Simulation summary

Calculations on the reaction BuSH → SBu* + H* (by S-H scission, opening one of the surface's Si-O bonds; BuSH = butanethiol) on dried amorphous SiO2, with strained, exposed Si and 1.4 free OH per nm² (1.45 nm² cell) with r2SCAN+rVV10 (remark: one patch of a glass that a learned potential made; the slab has a lower form) yield a H–O separation at the saddle point for the bond that forms of 1.43 angstrom, a S–Si separation at the saddle point for the bond that forms of 2.24 angstrom, a d<sub>TS</sub>(S–H) of the bond cleaved in the reaction of 1.49 angstrom, a d<sub>TS</sub>(O–Si) of the bond cleaved in the reaction of 2.02 angstrom, a lower bound on ν<sub>imag</sub> of the transition state of 777 cm^-1 and a zero-point energy correction to the transition-state energy relative to the separated reactants of -0.02 eV.